Computed values

r²SCAN predicts that In5P4As (space group I-4) has an electron effective mass of 0.06 m_0.

r²SCAN gives Sr2Se3 (space group I41md) an electron effective mass of 0.40 m_0.

MS0 predicts that S1 Sc2 Se2 (space group Immm) has an electron effective mass of 0.50 m_0.

r2SCAN+D3(BJ)+SOC predicts that Ag1 Au1 Ga2 Se4 (space group P2/m) has an electron effective mass of 0.73 m_0.

r²SCAN gives barium metaniobate (space group C2/m) an electron effective mass of 1.10 m_0.

rMGGAC gives CsPbIrH6 (space group P3m1) an electron effective mass of 0.98 m_0.

r2SCAN-L predicts that Cs5AgCl4 (space group I4/mmm) has an electron effective mass of 0.42 m_0.

r2SCAN+D4 gives Cu1 K4 O2 Rb1 Te1 (space group P4/mmm) (remark: doubtful) an electron effective mass of 0.76 m_0.

r²SCAN predicts that Pb5SnS5Se (space group P3m1) (remark: doubtful) has an electron effective mass of 0.16 m_0.

TASK predicts that HgBiOS (space group C2) has an electron effective mass of 0.37 m_0.

r²SCAN predicts that Au1 La5 S8 (space group I-4) has an electron effective mass of 0.79 m_0.

GGA-PBEsol predicts that K4 Rb4 S3 Se1 (space group Pm) has an electron effective mass of 0.29 m_0.

r²SCAN predicts that Ag1 Al1 Hg2 S2 Se2 (space group Cm) has an electron effective mass of 0.12 m_0.

TM predicts that Al6 As3 P1 Sb2 (space group P-4m2) (remark: doubtful) has an electron effective mass of 0.24 m_0.

GGA-PBEsol gives ordered Hf0.75Zr0.25O2 (space group P2/m) an electron effective mass of 0.88 m_0.

MVS predicts that Ag1 K2 Nb1 O4 (space group I-4) has an electron effective mass of 0.66 m_0.